Calculated properties

formula; space group; system; theory; remark; γ_surf [J m-2]
LiGeB6; Cmce; (110) surface; PBEsol; -; 2.46
MgHfGe₃O₉(1-10); P-1; -; r2SCAN; -; 1.24
AgCu₂PSe₄(101); I-4; -; r²SCAN+rVV10; -; 0.40
NiZn2; P-62m; (10-10) surface, no spin; r2SCAN; -; 1.47
LaAlO3; I4/mcm; (211) surface; r2SCAN; -; 1.63
SrPd₄Al(001); P4/mmm; -; r2SCAN; -; 0.95
MgCu₃(11-23); R3m; -; r2SCAN; -; 1.47
NaCrTiO₄(010); Pmmn; alternate slab termination; r2SCAN; may be polar; 1.24
TlBa₂NbO₆(331); Fm-3m; -; r2SCAN; may be polar; 1.05
Cu₃O₄(310); Cmmm; -; r²SCAN+U+rVV10; -; 0.80
CdGe(SO4)2; C2/m; (001) surface; r2SCAN; may be polar; 1.25
NaLiZnGeO₄(112); I-4; -; r²SCAN+rVV10; -; 1.02